Crystal  System  Method  Remark  O scavenging energy with the electrode interior taking up this site's O interstitially (negative = energy gain) [eV]  O scavenging energy with this site's O substituting at an already empty N site in the electrode (negative = energy gain) [eV]
an O vacancy in a stack of amorphous SiO2 between TaN(001) electrodes with 4.0 more O per nm²  2.0 Å from the electrode's outer plane at interface 2, at a site bonded to 1 Si + 1 Ta, 8.0×10¹³ per cm²  r2SCAN meta-GGA  one site in one model; in the electrode's N vacancy, the O ends in a void beside the site; not checked against measurements  4.32  4.21